DFT results

Crystal & Symmetry & Case & Functional & Remark & Result \\
\hline
Co2Pt3Al5 & Cmmm & - & DFT-PBEsol & - & volume 13 Å3/atom \\
rhombohedral Lu$_{4}$ScGaAl$_{2}$O$_{12}$ & R3, #146 & +2.4% axial strain along [1$\bar{1}$00] at fixed cross-section & DFT-PBEsol & doubtful & strain energy 6.364 meV atom⁻¹ \\
Ti3IrSi4 & Pm & -1% uniaxial strain along [001] & DFT-PBEsol & - & near-Fermi-level density of states (DOS, window half-width ≈ 0.2 eV) 0.549 states/eV per atom; strain energy 0.572 meV atom⁻¹; uniaxial stress (tension positive) -1.280 GPa \\
rhombohedral CuAuO$_{2}$ & R$\bar{3}$m, #166 & - & DFT-PBEsol & - & volume 14 Å3/atom \\
GeSiN2O & Cm & -1.5% uniaxial strain along [100] & GLLB-SC & - & theoretical electronic band gap 5.6 eV \\
hexagonal BaReO$_{3}$ & P6$_{3}$/mmc, #194 & - & rSCAN & doubtful: it includes the strain energy of another functional's geometry & E$_{form}$ -2.1 eV/atom \\
monoclinic ordered W$_{0.5}$Mo$_{0.5}$Si$_{2}$ & C2/m, #12 & -4.5% biaxial strain parallel to (001) & PET-MAD-S 1.6 (machine-learned potential) & - & volume 12 Å3/atom \\
cubic ordered Ge$_{0.5}$Si$_{0.5}$O$_{2}$ & F$\bar{4}$3m, #216 & - & SCAN & - & E$_{form}$ -2.3 eV/atom \\
orthorhombic ReMoO$_{6}$ & Cmmm, #65 & - & DFT-r2SCAN & - & E$_{form}$ -1.9 eV/atom \\
cubic Sr$_{2}$TiPbO$_{6}$ & Fm$\bar{3}$m, #225 & - & AM05 & - & theoretical electronic band gap 1.9 eV \\
orthorhombic Ge$_{8}$SiC & Imm2, #44 & - & PET-OMAD-S (machine-learned potential) & - & E$_{form}$ 0.2 eV/atom \\
orthorhombic Sr$_{4}$ZrTi$_{3}$O$_{12}$ & Pmmm, #47 & (010) in-plane biaxial strain of +1%, no out-of-plane cell relaxation & DFT-r2SCAN & - & strain energy 2.980 meV atom⁻¹; average in-plane stress (tensile positive) 4.129 GPa \\
tetragonal ordered Ge$_{0.9}$Si$_{0.1}$ & I$\bar{4}$m2, #119 & - & DFT-PBEsol & - & C33 107.8 GPa; C44 54.23 GPa; polycrystalline Poisson's ratio ν (Hill average) 0.216; estimated Vickers hardness (empirical correlation) 6.754 GPa; longitudinal sound speed in the polycrystalline material 5.054 km/s; S-wave velocity of the polycrystalline material 3.041 km/s \\
hexagonal In$_{2}$MnFeO$_{6}$ & P$\bar{6}$m2, #187 & under +3.38% shear between [0001] and [1$\bar{1}$00] & DFT-PBEsol & doubtful & near-Fermi-level density of states (DOS, window half-width ≈ 0.2 eV) 0.138 states/eV per atom; spin polarization around the Fermi energy -19.19 % \\
CaY2CrO6 & R-3 & at 8 GPa & LAK & - & volume 12 Å3/atom \\
MoRu4 & P-6m2 & -2% biaxial strain in the (0001) plane & PET-OMat-S (machine-learned potential) & - & volume 14 Å3/atom \\